DFT results

monoclinic LiTlHPO3 (C2), electrons in the conduction band
functional: HSE06+SOC
Seebeck coefficient α for a doping density of 1e+18/cm³ at room temperature: -684 uV/K
Seebeck coefficient α for a doping density of 1e+19/cm³ at room temperature: -486 uV/K
Seebeck coefficient α for a doping density of 1e+20/cm³ at room temperature: -290 uV/K
Seebeck coefficient α for a doping density of 1e+21/cm³ at room temperature: -113 uV/K

cristobalite-type boron phosphate (I-4), electrons in the conduction band
functional: r²SCAN+SOC
Seebeck coefficient α for a doping density of 1e+18/cm³ at room temperature: -419 uV/K
Seebeck coefficient α for a doping density of 1e+19/cm³ at room temperature: -227 uV/K
Seebeck coefficient α for a doping density of 1e+20/cm³ at room temperature: -76 uV/K

monoclinic Zr2TeS3 (C2/m), p-type transport
functional: HSE06+SOC
Seebeck coefficient α for a doping density of 1e+18/cm³ at room temperature: 444 uV/K
Seebeck coefficient α for a doping density of 1e+19/cm³ at room temperature: 252 uV/K
Seebeck coefficient α for a doping density of 1e+20/cm³ at room temperature: 87 uV/K

orthorhombic La2YSbO7 (Imma), electrons in the conduction band
functional: r²SCAN+SOC
Seebeck coefficient α for a doping density of 1e+18/cm³ at room temperature: -415 uV/K
Seebeck coefficient α for a doping density of 1e+19/cm³ at room temperature: -224 uV/K
Seebeck coefficient α for a doping density of 1e+20/cm³ at room temperature: -75 uV/K

sodalite-type Ca4Al6O12Te, p-type transport
functional: r²SCAN+SOC
remark: The holes are so heavy that they may hop rather than move in bands, which the calculation assumes
Seebeck coefficient α for a doping density of 1e+18/cm³ at room temperature: 775 uV/K
Seebeck coefficient α for a doping density of 1e+19/cm³ at room temperature: 577 uV/K
Seebeck coefficient α for a doping density of 1e+20/cm³ at room temperature: 378 uV/K
Seebeck coefficient α for a doping density of 1e+21/cm³ at room temperature: 173 uV/K

antifluorite potassium chloroplatinate (Fm-3m), electrons in the conduction band
functional: r²SCAN+SOC
Seebeck coefficient α for a doping density of 1e+18/cm³ at room temperature: -535 uV/K
Seebeck coefficient α for a doping density of 1e+19/cm³ at room temperature: -338 uV/K
Seebeck coefficient α for a doping density of 1e+20/cm³ at room temperature: -156 uV/K
Seebeck coefficient α for a doping density of 1e+21/cm³ at room temperature: -42 uV/K

InGa2N3 (Cmc21), holes
functional: HSE06+SOC
Seebeck coefficient α for a doping density of 1e+18/cm³ at room temperature: 603 uV/K
Seebeck coefficient α for a doping density of 1e+19/cm³ at room temperature: 406 uV/K
Seebeck coefficient α for a doping density of 1e+20/cm³ at room temperature: 220 uV/K
Seebeck coefficient α for a doping density of 1e+21/cm³ at room temperature: 77 uV/K

Sr2Cu2O5 (Pbam), electrons
functional: r²SCAN+SOC
remark: The undoped crystal's own electrons and holes change the coefficient by 10 μV/K or more up to 10²¹ per cm³ at 300 K, up to 10²¹ at 600 K and up to 10²¹ at 900 K, and the second set's often at heavier doping and lower temperature too. Those values hang on the overlap, and on giving electrons and holes the same relaxation time. r2SCAN can close a real gap. HSE06 gives these bands a gap of 0.29 eV
Seebeck coefficient α for a doping density of 1e+18/cm³ at room temperature: -17 uV/K
Seebeck coefficient α for a doping density of 1e+19/cm³ at room temperature: -18 uV/K
Seebeck coefficient α for a doping density of 1e+20/cm³ at room temperature: -19 uV/K
Seebeck coefficient α for a doping density of 1e+21/cm³ at room temperature: -24 uV/K